[r2SCAN+rVV10] short-circuited Pd/BaTiO3/Pd heterostructure (tetragonal P4mm film, all layers (001)-oriented), 16 cation planes thick, ending in TiO2 below and BaO above, fcc Pd strained to fit the film, abrupt single-domain model, polarized toward the top interface, planes counted from the interface that the polarization points away from (remark: not checked against measurements): out-of-plane polar displacement of cations relative to anions in cation layer 1 = 0.11 Å, out-of-plane polar displacement of cations relative to anions in cation layer 2 = 0.12 Å, out-of-plane polar displacement of cations relative to anions in cation layer 3 = 0.15 Å, out-of-plane polar displacement of cations relative to anions in cation layer 4 = 0.13 Å, out-of-plane polar displacement of cations relative to anions in cation layer 5 = 0.15 Å, out-of-plane polar displacement of cations relative to anions in cation layer 6 = 0.13 Å
[r2SCAN+rVV10] Ir(110)/w-AlN(0001)/Ir(110) capacitor in short circuit, film: 8 cation layers, single domain, electrodes: FCC Ir strained to film, interfaces: abrupt, layer numbering: ascending in the direction of P (remark: not checked against measurements): out-of-plane polar displacement of cations relative to anions in cation layer 1 = 0.53 Å, out-of-plane polar displacement of cations relative to anions in cation layer 2 = 0.58 Å, out-of-plane polar displacement of cations relative to anions in cation layer 3 = 0.58 Å, out-of-plane polar displacement of cations relative to anions in cation layer 4 = 0.58 Å, out-of-plane polar displacement of cations relative to anions in cation layer 5 = 0.58 Å, out-of-plane polar displacement of cations relative to anions in cation layer 6 = 0.58 Å
[r2SCAN+rVV10] t-BaTiO3(001) (space group P4mm) between Ni-terminated NiAl(001) electrodes in short circuit, tFE = 17 cation layers, BaO-terminated, NiAl (CsCl type) strained to the FE lattice, sharp interfaces, single domain, layer index starting at the interface at the tail of P (remark: not checked against measurements): out-of-plane polar displacement of cations relative to anions in cation layer 1 = 0.28 Å, out-of-plane polar displacement of cations relative to anions in cation layer 2 = 0.09 Å, out-of-plane polar displacement of cations relative to anions in cation layer 3 = 0.14 Å, out-of-plane polar displacement of cations relative to anions in cation layer 4 = 0.13 Å, out-of-plane polar displacement of cations relative to anions in cation layer 5 = 0.12 Å, out-of-plane polar displacement of cations relative to anions in cation layer 6 = 0.13 Å
[r2SCAN+rVV10] zero-bias junction of w-ZnO(0001) with O-terminated RuO2(101) on both sides, 8 cation planes thick, rutile RuO2 strained to fit the film, abrupt single-domain model, planes counted from the interface that the polarization points away from (remark: not checked against measurements): out-of-plane polar displacement of cations relative to anions in cation layer 1 = 0.57 Å, out-of-plane polar displacement of cations relative to anions in cation layer 2 = 0.58 Å, out-of-plane polar displacement of cations relative to anions in cation layer 3 = 0.59 Å, out-of-plane polar displacement of cations relative to anions in cation layer 4 = 0.59 Å, out-of-plane polar displacement of cations relative to anions in cation layer 5 = 0.59 Å, out-of-plane polar displacement of cations relative to anions in cation layer 6 = 0.59 Å
[r2SCAN+rVV10] MFM capacitor at 0 V (ferroelectric: Pca21 Hf0.5Zr0.5O2 (111), both electrodes: Pd (111)), film thickness 6 cation planes, ordered cation arrangement, misfit strain taken up by fcc Pd, sharp interfaces, no domain walls, P measured from cubic fluorite and directed away from the interface at plane 1 (remark: not checked against measurements): out-of-plane polar displacement of cations relative to anions in cation layer 1 = 0.13 Å, out-of-plane polar displacement of cations relative to anions in cation layer 2 = 0.16 Å, out-of-plane polar displacement of cations relative to anions in cation layer 3 = 0.16 Å, out-of-plane polar displacement of cations relative to anions in cation layer 4 = 0.16 Å, out-of-plane polar displacement of cations relative to anions in cation layer 5 = 0.16 Å, out-of-plane polar displacement of cations relative to anions in cation layer 6 = 0.21 Å
[r2SCAN+rVV10] shorted metal-ferroelectric-metal structure of Pca2_1 Hf0.5Zr0.5O2(111) with Ru(0001) as top and bottom electrodes, 6 cation planes thick, ordered alloy, hcp Ru strained to fit the film, abrupt single-domain model, polarization counted from cubic fluorite, polarized from bottom to top, with one O vacancy just above cation plane 1 from the bottom (by its place in the cubic fluorite), on a site that is fourfold in the bulk, one per 45 Å², neutral cell, planes counted from the interface that the polarization points away from (remark: not checked against measurements): out-of-plane polar displacement of cations relative to anions in cation layer 1 = -0.14 Å, out-of-plane polar displacement of cations relative to anions in cation layer 2 = 0.19 Å, out-of-plane polar displacement of cations relative to anions in cation layer 3 = 0.18 Å, out-of-plane polar displacement of cations relative to anions in cation layer 4 = 0.19 Å, out-of-plane polar displacement of cations relative to anions in cation layer 5 = 0.19 Å, out-of-plane polar displacement of cations relative to anions in cation layer 6 = 0.24 Å
[r2SCAN+rVV10] a shorted capacitor of wurtzite Al0.67Sc0.33N (0001) between Mo(110) electrodes, 8 cation planes thick, ordered alloy with zigzag chains of the rarer cation, bcc Mo strained to fit the film, abrupt single-domain model, with 2/3 N added for each outermost cation at its top interface, polarized toward the top interface, planes counted from the interface that the polarization points away from (remark: not checked against measurements): out-of-plane polar displacement of cations relative to anions in cation layer 1 = 0.55 Å, out-of-plane polar displacement of cations relative to anions in cation layer 2 = 0.52 Å, out-of-plane polar displacement of cations relative to anions in cation layer 3 = 0.52 Å, out-of-plane polar displacement of cations relative to anions in cation layer 4 = 0.53 Å, out-of-plane polar displacement of cations relative to anions in cation layer 5 = 0.53 Å, out-of-plane polar displacement of cations relative to anions in cation layer 6 = 0.52 Å
[r2SCAN+rVV10] a shorted capacitor of wurtzite Al0.67Sc0.33N (0001) between Pt(111) electrodes, 8 cation planes thick, ordered alloy with zigzag chains of the rarer cation, fcc Pt strained to fit the film, abrupt single-domain model, with Si in place of all the outermost cations at its top interface, polarized toward the top interface, planes counted from the interface that the polarization points away from (remark: not checked against measurements; an electrode reconstructed): out-of-plane polar displacement of cations relative to anions in cation layer 1 = 0.44 Å, out-of-plane polar displacement of cations relative to anions in cation layer 2 = 0.52 Å, out-of-plane polar displacement of cations relative to anions in cation layer 3 = 0.52 Å, out-of-plane polar displacement of cations relative to anions in cation layer 4 = 0.52 Å, out-of-plane polar displacement of cations relative to anions in cation layer 5 = 0.51 Å, out-of-plane polar displacement of cations relative to anions in cation layer 6 = 0.51 Å
[r2SCAN+rVV10] Ir(110)/w-Al0.67Sc0.33N(0001)/Ir(110) capacitor in short circuit, 8 cation layers, cation-ordered alloy with the minority species in zigzag chains, face-centered cubic Ir strained into lattice match with the film, sharp-interface monodomain model, layers indexed from the interface at the tail of P (remark: not checked against measurements): out-of-plane polar displacement of cations relative to anions in cation layer 1 = 0.43 Å, out-of-plane polar displacement of cations relative to anions in cation layer 2 = 0.48 Å, out-of-plane polar displacement of cations relative to anions in cation layer 3 = 0.48 Å, out-of-plane polar displacement of cations relative to anions in cation layer 4 = 0.48 Å, out-of-plane polar displacement of cations relative to anions in cation layer 5 = 0.48 Å, out-of-plane polar displacement of cations relative to anions in cation layer 6 = 0.48 Å
[r2SCAN+rVV10] short-circuited metal-ferroelectric-metal capacitor of P4mm PbTiO3(001) with RuO2-terminated SrRuO3(001) as the metal, 13 cation planes thick, ending in PbO, cubic perovskite SrRuO3 strained to fit the film, abrupt single-domain model, planes counted from the interface that the polarization points away from (remark: not checked against measurements): out-of-plane polar displacement of cations relative to anions in cation layer 1 = 0.26 Å, out-of-plane polar displacement of cations relative to anions in cation layer 2 = 0.19 Å, out-of-plane polar displacement of cations relative to anions in cation layer 3 = 0.26 Å, out-of-plane polar displacement of cations relative to anions in cation layer 4 = 0.21 Å, out-of-plane polar displacement of cations relative to anions in cation layer 5 = 0.26 Å, out-of-plane polar displacement of cations relative to anions in cation layer 6 = 0.21 Å
[r2SCAN+rVV10] short-circuited Pt/PbTiO3/Pt heterostructure (tetragonal P4mm film, all layers (001)-oriented), 17 cation planes thick, ending in PbO, at -1% biaxial strain, fcc Pt strained to fit the film, abrupt single-domain model, planes counted from the interface that the polarization points away from (remark: not checked against measurements): out-of-plane polar displacement of cations relative to anions in cation layer 1 = 0.50 Å, out-of-plane polar displacement of cations relative to anions in cation layer 2 = 0.37 Å, out-of-plane polar displacement of cations relative to anions in cation layer 3 = 0.51 Å, out-of-plane polar displacement of cations relative to anions in cation layer 4 = 0.38 Å, out-of-plane polar displacement of cations relative to anions in cation layer 5 = 0.51 Å, out-of-plane polar displacement of cations relative to anions in cation layer 6 = 0.38 Å
[r2SCAN+rVV10] short-circuited Pt/BaTiO3/Pt heterostructure (tetragonal P4mm film, all layers (001)-oriented), 17 cation planes thick, ending in BaO, at -1% biaxial strain, fcc Pt strained to fit the film, abrupt single-domain model, planes counted from the interface that the polarization points away from (remark: not checked against measurements): out-of-plane polar displacement of cations relative to anions in cation layer 1 = 0.40 Å, out-of-plane polar displacement of cations relative to anions in cation layer 2 = 0.17 Å, out-of-plane polar displacement of cations relative to anions in cation layer 3 = 0.18 Å, out-of-plane polar displacement of cations relative to anions in cation layer 4 = 0.18 Å, out-of-plane polar displacement of cations relative to anions in cation layer 5 = 0.18 Å, out-of-plane polar displacement of cations relative to anions in cation layer 6 = 0.18 Å
[r2SCAN+rVV10] PbTiO3(001) thin-film capacitor (polar tetragonal P4mm phase) with VN(001) electrodes at zero bias (short circuit), 17 cation planes thick, ending in TiO2, rock-salt VN strained to fit the film, abrupt single-domain model, planes counted from the interface that the polarization points away from (remark: not checked against measurements; the electrode is strained by up to 5.3%): out-of-plane polar displacement of cations relative to anions in cation layer 1 = 0.34 Å, out-of-plane polar displacement of cations relative to anions in cation layer 2 = 0.35 Å, out-of-plane polar displacement of cations relative to anions in cation layer 3 = 0.30 Å, out-of-plane polar displacement of cations relative to anions in cation layer 4 = 0.39 Å, out-of-plane polar displacement of cations relative to anions in cation layer 5 = 0.30 Å, out-of-plane polar displacement of cations relative to anions in cation layer 6 = 0.39 Å
[r2SCAN+rVV10] a shorted capacitor of tetragonal (P4mm) KNbO3 (001) between Pd(001) electrodes, 17 cation planes thick, ending in KO, fcc Pd strained to fit the film, abrupt single-domain model, planes counted from the interface that the polarization points away from (remark: not checked against measurements): out-of-plane polar displacement of cations relative to anions in cation layer 1 = 0.31 Å, out-of-plane polar displacement of cations relative to anions in cation layer 2 = 0.07 Å, out-of-plane polar displacement of cations relative to anions in cation layer 3 = 0.09 Å, out-of-plane polar displacement of cations relative to anions in cation layer 4 = 0.11 Å, out-of-plane polar displacement of cations relative to anions in cation layer 5 = 0.07 Å, out-of-plane polar displacement of cations relative to anions in cation layer 6 = 0.12 Å
[r2SCAN+rVV10] Pt(110)/w-AlN(0001)/Pt(110) capacitor in short circuit, film: 8 cation layers, single domain, electrodes: FCC Pt strained to film, interfaces: abrupt, layer numbering: ascending in the direction of P (remark: not checked against measurements; an electrode reconstructed): out-of-plane polar displacement of cations relative to anions in cation layer 1 = 0.52 Å, out-of-plane polar displacement of cations relative to anions in cation layer 2 = 0.58 Å, out-of-plane polar displacement of cations relative to anions in cation layer 3 = 0.58 Å, out-of-plane polar displacement of cations relative to anions in cation layer 4 = 0.58 Å, out-of-plane polar displacement of cations relative to anions in cation layer 5 = 0.59 Å, out-of-plane polar displacement of cations relative to anions in cation layer 6 = 0.59 Å
[r2SCAN+rVV10] zero-bias junction of w-AlN(0001) with Ni-terminated NiSi2(001) on both sides, 8 cation planes thick, fluorite-type NiSi2 strained to fit the film, abrupt single-domain model, planes counted from the interface that the polarization points away from (remark: not checked against measurements; an electrode reconstructed): out-of-plane polar displacement of cations relative to anions in cation layer 1 = 0.55 Å, out-of-plane polar displacement of cations relative to anions in cation layer 2 = 0.58 Å, out-of-plane polar displacement of cations relative to anions in cation layer 3 = 0.58 Å, out-of-plane polar displacement of cations relative to anions in cation layer 4 = 0.58 Å, out-of-plane polar displacement of cations relative to anions in cation layer 5 = 0.58 Å, out-of-plane polar displacement of cations relative to anions in cation layer 6 = 0.58 Å